Within RPBE on r2SCAN geometries, Sb interstitial in a-Ta50N32O18 (inserted into the largest voids, then relaxed, average over sites) (remark: the same calculation in r2SCAN missed its lab check; a learned potential made the glass; the glass settled further at some sites; single hops understate the barrier to diffusion) is found to have a barrier of the easiest single hop of 2.00 eV and a solution energy at the easiest hop's saddle (against bulk Sb) of 3.58 eV.
Within RPBE on r2SCAN geometries, Y interstitial in a-Ti42Si8N50 (inserted into the largest voids, then relaxed, average over sites) (remark: the same calculation in r2SCAN missed its lab check; a learned potential made the glass; a lower path may be missing; the glass settled further at some sites; single hops understate the barrier to diffusion) is found to have a barrier of the easiest single hop of 2.02 eV and a solution energy at the easiest hop's saddle (against bulk Y) of 0.78 eV.
Within RPBE on r2SCAN geometries, V interstitial in a-Ru50Zr50 (inserted into the largest voids, then relaxed, average over sites) (remark: the same calculation in r2SCAN missed its lab check; a learned potential made the glass; some hops end in hardly any well; single hops understate the barrier to diffusion) is found to have a barrier of the easiest single hop of 1.10 eV.
Ti interstitial in a-Ir45Ta55 (inserted into the largest voids, then relaxed, average over sites) was studied in RPBE on r2SCAN geometries (remark: the same calculation in r2SCAN missed its lab check; a learned potential made the glass; single hops understate the barrier to diffusion), where its barrier of the easiest single hop equals 1.42 eV.